Crystal; Theory; Remark; Energy relative to the bcc structure [meV/atom]
fcc molybdenum; HSE06; doubtful: it includes the strain energy of another functional's geometry; 581.0